Simulation summary

## amorphous In₂O₃, O atom (bonded to 4 In; 3.93 Å from the defect) at interstitial H (charge -1; as a hydroxyl; nearest metals In at 2.6 Å, In at 2.7 Å, In at 2.7 Å, In at 2.7 Å and In at 2.9 Å)
r2SCAN meta-GGA results
remark: such values missed their lab check; a learned potential made the glass; it may ionize in a larger cell; metals trap two of the electrons, and in HSE06 such forms are almost never as stable as charge +1
C_Q(¹⁷O): 2.51 MHz
electric-field-gradient (EFG) asymmetry η: 0.37

## a-In–Ga–Zn–O with cation ratio In:Ga:Zn = 1:1:2, O atom (bonded to 2 In, 1 Ga and 1 Zn at 1.83 to 2.29 Å), undefected host, quenched structure no. 8
r2SCAN meta-GGA results
remark: such values missed their lab check; a learned potential made the glass
C_Q(¹⁷O): 2.48 MHz
electric-field-gradient (EFG) asymmetry η: 0.88

## a-In–Ga–Zn–O with cation ratio In:Ga:Zn = 3:2:1, O atom (bonded to 3 Ga and 1 Zn; 3.20 Å from the defect) at interstitial H (charge +1; as a hydroxyl; nearest metals Zn at 2.4 Å, In at 2.6 Å, Zn at 2.8 Å, Ga at 3.2 Å and Ga at 3.4 Å)
LAK on r²SCAN geometries results
remark: such values missed their lab check; a learned potential made the glass
C_Q(¹⁷O): 4.06 MHz

## amorphous InGaZnO₄, O atom (bonded to 1 In, 1 Ga and 1 Zn; 3.35 Å from the defect) at an O vacancy with one H 2.1 Å away (charge -1; as H on metal; the missing O was bonded to 1 Ga and 2 Zn; the metals nearest to the vacant site are Zn at 1.4 Å, Ga at 1.6 Å, Zn at 2.8 Å, Zn at 3.4 Å and Zn at 3.6 Å)
HSE06 on r²SCAN geometries results
remark: such values missed their lab check; a learned potential made the glass; metals trap two of the electrons, and in HSE06 such forms are almost never as stable as charge +1
C_Q(¹⁷O): 4.86 MHz